Crystal	System	Theory	Remark	Adsorption energy (negative if bound) [eV]
Al2Me6 adsorbed on hydroxylated α-Al2O3(0001), with 15.3 bridging OH per nm²	coverage 0.73 per nm², intact	ωB97M-V//r²SCAN+rVV10	not checked against measurements; partly dissociated, with a bond stretched by over 18%	-1.50